First-principles data

Au$_{2}$NiSn (P4/nmm) was studied in DFT (PBEsol), where its lowest optical phonon at the zone centre (negative if imaginary) equals 24.95 cm⁻¹. Within DFT (r2SCAN), SrCa$_{2}$PbTe$_{4}$ (P2/m) is found to have a lowest optical phonon at the zone centre (negative if imaginary) of 39.46 cm⁻¹. Within SevenNet-0 (machine-learned potential), Rh$_{3}$CoCu$_{6}$Al$_{2}$ (Cm) is found to have a lowest optical phonon at the zone centre (negative if imaginary) of 74.38 cm⁻¹. Within SevenNet-0 (machine-learned potential), Pt$_{7}$LiCu$_{4}$ (Pmm2) is found to have a lowest optical phonon at the zone centre (negative if imaginary) of 40.97 cm⁻¹. Within DFT (r2SCAN), M-carbon (C) is found to have a lowest optical phonon at the zone centre (negative if imaginary) of 485.0 cm⁻¹. Within DFT (r2SCAN), Fe$_{9}$Co$_{2}$Ni (P4/mmm) is found to have a lowest optical phonon at the zone centre (negative if imaginary) of 148.1 cm⁻¹. Within DFT (r2SCAN), CsUO$_{3}$Br (P2$_{1}$/m) (+2% [010] uniaxial strain) is found to have a lowest optical phonon at the zone centre (negative if imaginary) of 26.23 cm⁻¹, a mean electronic relative permittivity of 3.420 and a long-wavelength refractive index (mean over directions) of 1.849. Within r2SCAN+D3(BJ), COTe (R3m) (at 0.5 GPa) is found to have a lowest optical phonon at the zone centre (negative if imaginary) of 88.11 cm⁻¹. YI$_{3}$ (P6$_{3}$/m) was studied in DFT (PBEsol), where its lowest optical phonon at the zone centre (negative if imaginary) equals 22.51 cm⁻¹. Sn$_{4}$Zr$_{4}$CN (C2/m) was studied in DFT (PBEsol), where its lowest optical phonon at the zone centre (negative if imaginary) equals 19.10 cm⁻¹. AlSnSb (P-3m1) was studied in MACE-MPA-0 (machine-learned potential), where its lowest optical phonon at the zone centre (negative if imaginary) equals 19.47 cm⁻¹. LiVPtCd (F-43m) was studied in optB88-vdW, where its lowest optical phonon at the zone centre (negative if imaginary) equals 155.8 cm⁻¹. WRh$_{4}$ (I4/m) was studied in SevenNet-l3i5 (machine-learned potential), where its lowest optical phonon at the zone centre (negative if imaginary) equals 105.5 cm⁻¹. Within SevenNet-0 (machine-learned potential), Li$_{3}$CoC$_{4}$ (Immm) is found to have a lowest optical phonon at the zone centre (negative if imaginary) of 167.5 cm⁻¹. Within MACE-MPA-0 (machine-learned potential), BaS$_{6}$ (C2/c) is found to have a lowest optical phonon at the zone centre (negative if imaginary) of 38.32 cm⁻¹. Within DFT (PBEsol), TaAu$_{5}$ (Cmmm) is found to have a lowest optical phonon at the zone centre (negative if imaginary) of 56.54 cm⁻¹.